compound	case	theory	remark	result
initially bare diamond(100), with symmetric dimers (2×1), after adsorbing 4.0 F per nm²	1.01 nm² cell	r²SCAN+rVV10	r2SCAN+rVV10's magnetism here may be an artefact	mean Bader charge before the modification (surface C bonded to 1 F of the added atoms) -0.04 e; mean Bader charge after the modification (surface C bonded to 1 F of the added atoms) 0.63 e; mean length of the intact back bonds to C before the modification (surface C bonded to 1 F of the added atoms) 1.469 Å; mean length of the intact back bonds to C after the modification (surface C bonded to 1 F of the added atoms) 1.558 Å
fluorinated rutile SnO2(110) (4.7 terminal F/nm², 4.7 bridging F/nm²) after replacement of 4.7 O/nm² with 2 F each	cell area 1.29 nm²	r²SCAN+rVV10	a rebuilt layer, which a real surface needn't reach; sensitive to the slab's thickness	mean Bader charge before the modification (surface Sn bonded to 1 F of the added atoms) 2.65 e; mean Bader charge after the modification (surface Sn bonded to 1 F of the added atoms) 2.68 e; mean length of the intact back bonds to F, O before the modification (surface Sn bonded to 1 F of the added atoms) 2.064 Å; mean length of the intact back bonds to F, O after the modification (surface Sn bonded to 1 F of the added atoms) 2.053 Å